With HSE06, we obtain for CsBeBrCl2 (Cc) (-1.2% uniaxial strain along [100]) a calculated Eg^dir of 6.458 eV.
Calculations on Cs2RbTlCl4 (I4/mmm) (+1% uniaxial deformation along [001]) with r2SCAN+D3(BJ)-ATM yield a calculated Eg^dir of 4.399 eV.